Calculated properties

With r²SCAN, we obtain for TaPt9In2 (P4/mmm) a C11 of 318 GPa, a C12 of 193 GPa, a C13 of 192 GPa, a C33 of 307 GPa, a C44 of 98.8 GPa and a C66 of 107 GPa.

Calculations on BaAu3P (Cmcm) with r²SCAN yield a Ba 5p electron count per atom (filled states) of 6.0, a barium 5p band centre (filled states only, Fermi level at zero) of -13.35 eV, an Au 5d electron count per atom (filled states) of 9.7, a gold 5d band centre (filled states only, Fermi level at zero) of -4.36 eV, a P 3p electron count per atom (filled states) of 4.1 and a phosphorus 3p band centre (filled states only, Fermi level at zero) of -3.62 eV.

Calculations on BaSrCdAs₂ (Cmc2₁) with r2SCAN+rVV10 shifted to the HSE06 gap yield a n∞ of 3.02, a high-frequency dielectric constant of 9.09, a real part of the complex refractive index at 589 nm of 3.63, an optical birefringence (λ → ∞) of 0.080, a birefringence (λ = 589 nm) of 0.239 and a direct absorption onset at α = 1 μm⁻¹ of 1.44 eV.

With r2SCAN+rVV10 shifted to the HSE06 gap, we obtain for Fr₃RbSe₂ (P-4m2) a calculated absorption edge offset above Eg of 0.70 eV, a direct absorption onset at α = 10 μm⁻¹ of 3.41 eV, a direct optical absorption coefficient α at λ = 589 nm of 0.00 per μm and an ideal PCE at 0.5 μm absorber thickness (direct transitions only) of 5.5 %.